Q: What does WC give for phosphorus on the tellurium site (site 1 of 3) in ordered HgSe₀.₅Te₀.₅ (No. 156) (1 of 9 replaced)?
A: The energy of substitution is 0.34 eV.